Simulation summary

Crystal & Case & Method & Remark & Binding energy (positive if bound) relative to interstitial F 3.4 Å into the monoclinic HfO2 (Fermi level at the VBM of monoclinic HfO2) [eV] & Binding energy (positive if bound) relative to interstitial F 3.4 Å into the monoclinic HfO2 (Fermi level at mid-gap of monoclinic HfO2) [eV] \\
\hline
O vacancy with added F near the interface of monoclinic HfO$_{2}$(001) on amorphous SiO$_{2}$ & z = 0.7 Å into m-HfO$_{2}$, with z = 0 at interface 1 & r2SCAN & one site in one model; not checked against measurements & 3.43 & 3.43 \\